rev-vdW-DF2//r²SCAN+rVV10 run on adsorbate-free GaSb(110), etch step *SbH + HF(g) → F (on 1 Ga) + *SbH-H (HF splitting its H-F bond; once the site has reacted with 1 HF), computational cell spanning 1.58 nm² in the surface plane (remark: not checked against measurements) finished: activation barrier (from the adsorbed state) = 0.92 eV, transition-state energy (relative to the separated reactants) = 0.29 eV, reverse barrier = 0.34 eV
r2SCAN run on 4H-SiC, Cl atom occupying a C lattice site paired with a P atom occupying a C lattice site, 4H, q = 0, C site with 4 Si at 1.88–1.90 Å and C site with 4 Si at 1.89 Å finished: Bader charge of Si (one atom 1.8 Å from the defect's centre) = 1.83 e, Bader charge of Si (one atom 2.6 Å from the defect's centre, the lower in value of 2 sorts there) = 1.92 e, Bader charge of Si (mean over 2 atoms 2.6 Å from the defect's centre, the higher in value of 2 sorts there) = 2.69 e, Bader charge of Si (mean over 2 atoms 3.3 Å from the defect's centre) = 2.73 e, Bader charge of C (mean over 2 atoms 3.5 Å from the defect's centre) = -2.74 e, Bader charge of Si (one atom 3.5 Å from the defect's centre) = 2.66 e
LAK on r²SCAN geometries run on amorphous Ga-Zn mixed oxide with a molar Ga-to-Zn ratio of 5:1, O atom (bonded to 2 Ga and 1 Zn at 1.82 to 1.97 Å) (the lower in coupling of 2 such), quenched sample no. 4, free of defects (remark: such values missed their lab check; a learned potential made the glass) finished: quadrupole coupling C_Q of ¹⁷O = 4.97 MHz
LAK on r²SCAN geometries run on low-density amorphous structure of InGaZnO4 at 5.24 grams per cubic centimetre, In atom (neighbours O at 2.05, 2.10, 2.21, 2.24, 2.25 and 2.50 Å; nearest metal Ga at 3.08 Å; 5.94 Å from the defect) at an O vacancy with one H 2.5 Å away (charge 0; as H on metal; the missing O was bonded to 1 In, 1 Ga and 1 Zn; the metals nearest to the vacant site are In at 2.0 Å, Zn at 2.2 Å, In at 2.6 Å, Ga at 3.1 Å and Zn at 3.1 Å) (remark: not checked against measurements; a learned potential made the glass; the isotropic part lacks core polarization; this form is never the stable one in HSE06) finished: isotropic ¹¹⁵In hyperfine coupling = 28.0 MHz, principal ¹¹⁵In hyperfine value (smallest in size) = 27.3 MHz, principal ¹¹⁵In hyperfine value (middle in size) = 27.4 MHz, principal ¹¹⁵In hyperfine value (largest in size) = 29.2 MHz
rev-vdW-DF2//r²SCAN+rVV10 run on otherwise H-covered Si(001)-2×1, reaction GeCl3* + H* → GeCl2* + HCl(g) (elimination from an adsorbed fragment; the group's Cl leaves with the other site's H) at the two atoms of one dimer (Si-GeCl3 and Si-H), 2.36 nm² cell (remark: not checked against measurements; the saddle may be that of another motion) finished: activation barrier = 2.44 eV
r²SCAN with HSE06 band edges run on ordered Mg0.125Zn0.875Se (F-43m), Pt atom occupying a Zn lattice site, ordered alloy, 4b site with 4 Se nearest neighbors at an average distance of 2.47 Å, chemical potentials set to those of the pure elements (remark: not checked against measurements) finished: formation energy with Fermi level in mid gap = 2.96 eV, most stable charge with Fermi level in mid gap = 0.00 e
DD-r²SCAN run on beta-Ga2O3 (C2/m), Be atom occupying a Ga lattice site paired with a Hf atom occupying a Ga lattice site, lowest-energy structure taken separately for each charge (remark: its two charges lie on unlike sites or axes; not checked against measurements) finished: transition level above valence band (+1/0) = 1.52 eV, pressure coefficient of the transition level's height above the valence band (+1/0) = -15 meV/GPa, pressure coefficient of the transition level's depth below the conduction band (+1/0) = 60 meV/GPa
HSE06 run on C-type Y2O3, F atom occupying an O lattice site paired with a Zr atom occupying an Y lattice site, charge -1, spin 1/2, on the Y site with 6 O at a mean 2.28 Å, about C1 symmetry, nucleus: Y with 5 O at 2.22 to 2.35 Å and 1 F at 2.31 Å, with the most spin (remark: hardly checked against measurements for such a metal; the orbital term is left out, and may be large; the isotropic part lacks core polarization) finished: isotropic ⁸⁹Y hyperfine coupling a = -53.0 MHz, axial ⁸⁹Y hyperfine coupling b (A∥ = a + 2b) = -2.93 MHz
LDA run on wurtzite Al0.67Sc0.33N with Y on 16.7% of the cation sites, (0001) film at +1% biaxial strain, one quasi-random Al24Sc16Y8N48 cell, uniform polarization reversal through the layered hexagonal structure (remark: the same calculation in r2SCAN+rVV10 missed its lab check; real films switch at far lower fields) finished: intrinsic coercive field from the path's steepest slope (forward) = 11.0 MV/cm, intrinsic coercive field from the path's steepest slope (backward) = 11.2 MV/cm
r²SCAN+rVV10 run on clean InP(111)A-2×2, neutral Ga atom on In's site, 1.80 nm² cell finished: Bader charge of the Ga atom (in the top atomic layer) = 0.77 e, Bader charge of the Ga atom (in the third atomic layer) = 0.90 e, Bader charge of the Ga atom (in the fifth atomic layer) = 0.93 e
PBEsol run on one adsorbed Cu atom on an Os(0001) substrate (remark: the same calculation in r2SCAN+rVV10 missed its lab check on barriers) finished: hopping diffusion barrier in the easiest direction = 0.166 eV
HISS + transition-state theory with r²SCAN prefactors run on interstitial H in amorphous In-Ga-Zn oxide (In:Ga:Zn = 1:1:2), mean over sites (remark: a learned potential made the glass; not checked against measurements; leaves out hops that are too fast for the theory, which lowers the mean) finished: log10 of the lowest-barrier hop's rate per second (charge +1, the proton moves to another O, at 400 °C) = 7.6
r2SCAN run on amorphous In-Zn mixed oxide with a molar In-to-Zn ratio of 5:1, O atom (bonded to 3 In and 1 Zn; 2.56 Å from the defect) at an O vacancy holding one H (charge -1; as H on metal; the missing O was bonded to 3 In; nearest metals In at 1.9 Å, In at 2.0 Å, In at 3.4 Å, In at 3.5 Å and Zn at 3.5 Å) (remark: not checked against measurements; a learned potential made the glass; it may ionize in a larger cell; metals trap two of the electrons, and in HSE06 such forms are almost never as stable as charge +1; without the cell's charged background, about 0.2 eV higher per unit of positive charge; with the core hole its sign may differ) finished: initial-state O 1s binding-energy shift (relative to its element's mean in the defect-free film) = 0.08 eV, initial-state O 1s binding-energy shift (relative to the same atom without the defect) = -0.13 eV
r²SCAN+rVV10 on rev-vdW-DF2 geometries run on TiO2 (anatase, (101) surface, no adsorbates), ordered monolayer of the phosphonic acid C12H24F3O3P (R-PO(OH)2 → RPO3H* + H*, R = 12,12,12-trifluorododecyl, H* on a surface anion) (remark: not checked against measurements; a small difference, which magnifies errors) finished: reaction energy per added molecule (on going from 2.58 to 3.45 per nm², negative if favourable) = -2.9 eV
transition-state theory on r²SCAN+rVV10 run on Mg/Al(111) (single adatom, B step, triangular microfacet) (remark: this method missed its lab check on barriers; only a scale, as the barrier is under 3 kT) finished: rate per path of descending the step by a hop (400 °C) = 1.3e+11 s⁻¹
HSE06 on r²SCAN+rVV10 geometries run on monolayer CuAlP2S6 in the CuInP2S6 structure, dipole-up state, relaxation started from a polar geometry (remark: not checked against measurements; another form is lower than the polar one) finished: valence band maximum relative to the vacuum above (at K) = -6.382 eV, conduction band minimum relative to the vacuum above (at Γ) = -3.007 eV
r²SCAN+rVV10 on r²SCAN geometries run on Rh (Fm-3m), cleavage fracture on a (111) plane decorated with Sb_Rh substitutional defects, 4.0 Sb atoms/nm² (1 per 4 primitive surface cells), charge-neutral supercell, cleaved between atomic layers 2.19 Å apart (remark: not checked against measurements) finished: change in the rigid work of separation per Sb atom (from the pure crystal's) = -1.44 eV, peak traction (in rigid separation, estimated at r2SCAN's peak opening) = 30.5 GPa, relative change in the peak traction (from the pure crystal's, estimated at r2SCAN's peak opening) = -17.7 %
r2SCAN run on cubic SrTiO3, interstitial Pd atom (remark: the spin is unsure; a lower state may be missing) finished: unpaired electrons (charge +2) = 0.0, unpaired electrons (charge +1) = 1, unpaired electrons (charge 0) = 0.0
G0W0@ωB97X-D3(BJ)//ωB97X-D3(BJ) run on gaseous PH(NMe2), name: (dimethylamido)hydridophosphorus (remark: not checked against measurements) finished: binding energy of occupied level 7 (counted from the highest, with levels of like energy grouped) = 13.8 eV, binding energy of occupied level 8 (counted from the highest, with levels of like energy grouped) = 14.4 eV, binding energy of occupied level 9 (counted from the highest, with levels of like energy grouped) = 15.6 eV, binding energy of occupied level 10 (counted from the highest, with levels of like energy grouped) = 16.1 eV, binding energy of occupied level 11 (counted from the highest, with levels of like energy grouped) = 16.1 eV, binding energy of occupied level 12 (counted from the highest, with levels of like energy grouped) = 18.5 eV
PBEsol run on non-polar orthorhombic Hf0.5Zr0.5O2 (space group Pbcn) co-doped with 12.5 cat.% Al and 6.25 cat.% W, 0 GPa, Hf13Zr13Al4W2O64 quasirandom supercell, single configuration (remark: not checked against measurements) finished: shortest edge of the pseudocubic cell = 4.877 Å, middle edge of the pseudocubic cell = 5.125 Å, longest edge of the pseudocubic cell = 5.621 Å
r2SCAN run on C_Ga centre near the interface of Al2O3-capped GaN(0001), interface 1 (Al2O3 on Ga-polar GaN(0001)), 1.3 Å into the GaN (remark: one site in one model; one charge is only metastable; includes a wider rearrangement of the stack; the same calculation in HSE06 missed its lab check) finished: transition level above valence band of GaN (0/-3) = 2.72 eV, transition level above valence band of GaN (-1/-2) = 2.95 eV
DD-RSH-CAM run on ordered Mg0.25Zn0.75Se (P-43m), Gd atom occupying a Zn lattice site, atomically ordered alloy (remark: this method missed its lab check) finished: highest stable charge = 1 e, lowest stable charge = 0.00 e
HSE06 run on wurtzite GaN (P63mc), Cd atom occupying a Ga lattice site paired with a Ge atom occupying a Ga lattice site, lowest-energy structure taken separately for each charge (remark: not checked against measurements) finished: lowest principal value of the elastic dipole (positive if it expands the crystal) (charge 0) = 8.1 eV, middle principal value of the elastic dipole (positive if it expands the crystal) (charge 0) = 8.5 eV, highest principal value of the elastic dipole (positive if it expands the crystal) (charge 0) = 9.6 eV
r2SCAN run on Nb4N3 (I4/mmm), K migration by the vacancy mechanism, on Nb's site, paired with a vacancy of Nb (remark: not checked against measurements; activation energies built on it missed their lab check) finished: migration barrier (within the (001) plane) = 3.62 eV, upper bound on the migration barrier (in all three dimensions) = 4.61 eV, top of the highest hop in which the guest moves (above the lowest guest-vacancy pair) = 2.69 eV